Calculated properties

Hf2 K2 O5 (No. 52) (ε_biax = -0.75% in the (001) plane) was studied in GGA-PBEsol, where its length of lattice vector a equals 5.738 Å, its unit-cell parameter b equals 10.56 Å, its c equals 8.722 Å, its ρ equals 6.473 g/cm3, its mean nearest-neighbour distance equals 2.138 Å and its shortest K–neighbor distance in the first coordination shell equals 2.522 Å.
Within SCAN, Pb2 S1 Se2 Sn1 (No. 71) (remark: doubtful: the gap is so narrow that the bands may be crossed or inverted) is found to have a calculated electronic band gap of 0.10 eV.
B1 Co1 Hf1 (No. 189) was studied in MACE-MPA-0 (machine-learned potential), where its c44 equals 133.1 GPa.
Within GGA-PBE, CdZrO3 (cadmium zirconate) (No. 161) (+3% [1-100] uniaxial strain, lateral dimensions fixed) is found to have a calculated electronic band gap of 2.47 eV.
Within HSEsol, Ba2OsGaO6 (Fm-3m) (on the lattice of Sr2OsGaO6) is found to have a net spin moment of 0.30 μB/atom.
Al2 As1 P1 (No. 8) was studied in RPBE+D3, where its calculated minimum direct energy gap equals 1.610 eV.
Al2 As1 Ga1 N2 (No. 156) was studied in GGA-PBE, where its K_0 equals 106 GPa.
Within HSE06@PBE, Ba1 O6 Sr1 Zr2 (No. 121) is found to have a calculated electronic band gap of 5.44 eV.
Within r²SCAN, Ti2Pt2GeSi (Pmn21) (-0.5% uniaxial strain along [010]) is found to have a cell volume per atom of 15.2 Å^3/atom.
C1 In2 O1 (No. 156) was studied in HSEsol, where its calculated electronic band gap equals 0.00 eV.
C2 Ga1 Ta1 (No. 186) was studied in RPBE, where its CBM effective mass equals 0.43 m_e.
Lu2Ni12P7 (P-6) (+4.5% biaxial strain in the (0001) plane) was studied in GGA-PBEsol, where its length of lattice vector a equals 9.316 Å, its c equals 3.431 Å, its ρ equals 8.186 g/cm3, its mean nearest-neighbour distance equals 2.316 Å, its shortest Lu–neighbor distance in the first coordination shell equals 2.823 Å and its first-shell Lu bond distance (max.) equals 3.330 Å.
Al3 As3 B2 P2 (No. 160) was studied in MACE-MPA-0 (machine-learned potential), where its K_0 equals 80 GPa.
Within GGA-PBEsol, AgAuS (Cmcm) (+0.75% biaxial strain in the (001) plane) is found to have a cell volume per atom of 20.0 Å^3/atom.
Se1 Te1 W1 (No. 186) (+1.5% (0001) biaxial strain, out-of-plane dimension fixed) was studied in PBE+D3(BJ) (remark: doubtful), where its low-frequency dielectric constant equals 15.6.
Within optB88-vdW, C1 Hf3 N3 V1 (No. 38) (FM ordering) is found to have a net spin moment of 0.12 μB/atom.
Within B3LYP, HfSi2O6 (C2) is found to have a calculated minimum direct energy gap of 7.361 eV.
Within r²SCAN, As1 Li2 O6 Ta1 (No. 83) is found to have a calculated electronic band gap of 1.07 eV.
Within LDA, Ir6TaGeSi (P-6) is found to have a density of states within about 0.2 eV of the Fermi energy of 0.668 states/eV per atom.
Ge2 Hf1 O6 Ti1 (No. 38) was studied in r²SCAN, where its E_form equals -2.49 eV per atom.
Within r²SCAN, Bi1 Na1 Te2 (No. 141) is found to have a cell volume per atom of 32.5 Å^3/atom.
Al3 As1 In3 P5 (No. 156) was studied in GGA-PBEsol, where its cell volume per atom equals 23.2 Å^3/atom.
Within GGA-PBEsol, Br1 Mg1 N3 Zr2 (No. 123) is found to have a calculated electronic band gap of 0.00 eV.
Within GGA-PBEsol, Bi1 Cl6 Cs2 Cu1 (No. 123) is found to have a cell volume per atom of 29.0 Å^3/atom.